1. LuYNi4Si4 in #12, +1.5% biaxial strain in the (001) plane: DFT (PBEsol) average DOS within approximately ±0.2 eV of the Fermi level 0.626 states/eV per atom, E_strain 5.645 meV per atom, direction-averaged in-plane stress σip (positive for tension) 4.165 GPa
2. TaNb3P4 in #25, -1.2% biaxial strain in the (010) plane: DFT (r2SCAN) (remark: doubtful: the k-mesh, or the interpolation on it, may be too coarse) average DOS within approximately ±0.2 eV of the Fermi level 0.103 states/eV per atom
3. VNb3N4 in #166, at 8 GPa: DFT (r2SCAN) average DOS within approximately ±0.2 eV of the Fermi level 0.572 states/eV per atom
4. GeSi5C2 in #25, -0.5% biaxial strain in the (001) plane: DFT (PBE) average DOS within approximately ±0.2 eV of the Fermi level 0.104 states/eV per atom, E_strain 0.650 meV per atom, direction-averaged in-plane stress σip (positive for tension) -0.993 GPa